Computed values

When InGaAs2O8 (C2) is calculated with DFT (PBEsol) (remark: doubtful: two programs disagree under PBEsol), the Voigt-Reuss-Hill Poisson ratio ν_VRH is 0.119.

We ran hybrid DFT (HSE06) on AuMg3N (Pm-3m) and found that its Voigt-Reuss-Hill Poisson ratio ν_VRH is 0.254, its longitudinal sound velocity v_l (polycrystalline) is 5.099 km s⁻¹, its transverse wave speed c_T in a polycrystalline solid is 2.929 km s⁻¹ and its elastic Debye temperature θ_D is 390.0 K.

When antiperovskite InLa3N is calculated with DFT (PBEsol), the Voigt-Reuss-Hill Poisson ratio ν_VRH is 0.239, the longitudinal sound velocity v_l (polycrystalline) is 4.367 km s⁻¹, the transverse wave speed c_T in a polycrystalline solid is 2.558 km s⁻¹ and the elastic Debye temperature θ_D is 285.1 K.

When Be5Cu (F-43m) is calculated with hybrid DFT (HSE06), the Voigt-Reuss-Hill Poisson ratio ν_VRH is 0.097, the longitudinal sound velocity v_l (polycrystalline) is 9.525 km s⁻¹, the transverse wave speed c_T in a polycrystalline solid is 6.363 km s⁻¹ and the elastic Debye temperature θ_D is 1014 K.